Calculated properties

Formula	Symmetry	Case	Theory	κ_ph ∥ c (780 K, BTE, r2SCAN) [W/m·K]
RuMo2Se4	P-1	temperature: 780, grain: 50	r2SCAN+rVV10	3.44